DFT results

Ru2BiO6 (P-31m) was studied in optPBE-vdW, where its density of electronic states g(E) within roughly 0.4 eV on either side of the Fermi level equals 0.786 states/eV per atom.
A Mg_{Sc} center (site 2 of 2) in Pd5ZrSc4 (P4/mmm) (dopant: Mg, 12.5%) was studied in HSE12, where its density of electronic states g(E) within roughly 0.4 eV on either side of the Fermi level equals 0.534 states/eV per atom.
Within DFT (r2SCAN), CaLa27Zr4 (Pm-3m) is found to have a density of electronic states g(E) within roughly 0.4 eV on either side of the Fermi level of 1.463 states/eV per atom.
A neutral V_{In} center (next to 2 As and 2 P) in In5N2PAs2 (Imm2) (30-site supercell) was studied in vdW-DF2, where its density of electronic states g(E) within roughly 0.4 eV on either side of the Fermi level equals 0.295 states/eV per atom.
Within hybrid DFT (HSE06), a neutral V_{Pd} center in In5PdZr (P4/mmm) (28-site supercell) is found to have a density of electronic states g(E) within roughly 0.4 eV on either side of the Fermi level of 0.384 states/eV per atom.
Within r2SCAN+D3(BJ), P substituting for S (site 2 of 4) in Hf4S4SeTe3 (P3m1) (1 in 12) is found to have a density of electronic states g(E) within roughly 0.4 eV on either side of the Fermi level of 0.220 states/eV per atom.
In2AgMnSe2S2 (Fmm2) was studied in vdW-DF2, where its density of electronic states g(E) within roughly 0.4 eV on either side of the Fermi level equals 0.298 states/eV per atom, its spin polarisation near the Fermi level equals -51.03 % and its largest single-site spin moment (m_max) equals 4.156 μB.
Within DFT (PBEsol), a neutral V vacancy (13-fold site) in V3Pd2 (I4/mmm) (25-atom cell) is found to have a density of electronic states g(E) within roughly 0.4 eV on either side of the Fermi level of 0.958 states/eV per atom.
A B_{C} center in VTi2CN2 (I4mm) (1-in-5 replacement) was studied in DFT (PBEsol), where its density of electronic states g(E) within roughly 0.4 eV on either side of the Fermi level equals 0.465 states/eV per atom.
Within hybrid DFT (HSE06), a Se_{As} center in Sc4PAsSb2 (P2/m) (1-in-4 replacement) is found to have a density of electronic states g(E) within roughly 0.4 eV on either side of the Fermi level of 0.159 states/eV per atom.
Sc4CS3 (I4/mmm) was studied in DFT (PBEsol), where its density of electronic states g(E) within roughly 0.4 eV on either side of the Fermi level equals 0.337 states/eV per atom.
A neutral V_{Mo} center in MoTa3 (Fm-3m) (32-site supercell) was studied in MS0, where its density of electronic states g(E) within roughly 0.4 eV on either side of the Fermi level equals 1.053 states/eV per atom.
CrGeO4 (I41md) was studied in DFT-LDA, where its density of electronic states g(E) within roughly 0.4 eV on either side of the Fermi level equals 0.209 states/eV per atom, its spin polarisation near the Fermi level equals 97.91 % and its largest single-site spin moment (m_max) equals 1.951 μB.
Within optPBE-vdW, a neutral V_{Pt} center (4-fold site) in AlZn2Pt4La (R-3m) (32-site supercell) is found to have a density of electronic states g(E) within roughly 0.4 eV on either side of the Fermi level of 0.418 states/eV per atom.
A Zr_{Hf} center (8-fold site) in Sn3Hf5 (P6_3/mcm) (1-in-20 replacement) was studied in DFT (PBEsol), where its density of electronic states g(E) within roughly 0.4 eV on either side of the Fermi level equals 0.605 states/eV per atom.
Ti7VC4 (R3m) was studied in hybrid DFT (HSE06), where its density of electronic states g(E) within roughly 0.4 eV on either side of the Fermi level equals 0.398 states/eV per atom, its Voigt–Reuss–Hill shear modulus equals 74.96 GPa, its VRH-averaged elastic modulus E equals 194.5 GPa, its elastic modulus C11 equals 312.0 GPa, its elastic modulus C12 equals 104.8 GPa and its elastic modulus C13 equals 70.78 GPa.
Within hybrid DFT (HSE06), a neutral V_{Pt} center (site 3 of 4) in ZnPt4SrSb (P-1) (42-site supercell) is found to have a density of electronic states g(E) within roughly 0.4 eV on either side of the Fermi level of 0.278 states/eV per atom.
Within r2SCAN+SOC, a Mg_{Si} center in CaF2-type nickel disilicide (1-in-32 replacement) (remark: doubtful) is found to have a density of electronic states g(E) within roughly 0.4 eV on either side of the Fermi level of 0.265 states/eV per atom.
Fe2YGeP (I4mm) was studied in LAK, where its density of electronic states g(E) within roughly 0.4 eV on either side of the Fermi level equals 0.584 states/eV per atom.
Within r2SCAN+rVV10, NiTl2PbO6 (C2) is found to have a density of electronic states g(E) within roughly 0.4 eV on either side of the Fermi level of 0.500 states/eV per atom.
A neutral Pd_{La} center (6-fold site) in Pd4LaB (P6/mmm) (36-site supercell) was studied in OFR2, where its density of electronic states g(E) within roughly 0.4 eV on either side of the Fermi level equals 0.381 states/eV per atom.
An I_{S} center in BiPdS (P2_13) (1-in-8 replacement) was studied in hybrid DFT (HSE06), where its density of electronic states g(E) within roughly 0.4 eV on either side of the Fermi level equals 0.250 states/eV per atom.
Co substituting for Al (site 3 of 3) in TiAl2 (Cmmm) (1 in 24) was studied in DFT-LDA, where its density of electronic states g(E) within roughly 0.4 eV on either side of the Fermi level equals 0.570 states/eV per atom.
Cu2Ti4O (Fd-3m) was studied in DFT-LDA, where its density of electronic states g(E) within roughly 0.4 eV on either side of the Fermi level equals 0.974 states/eV per atom, its spin polarisation near the Fermi level equals -0.76 % and its largest single-site spin moment (m_max) equals 0.050 μB.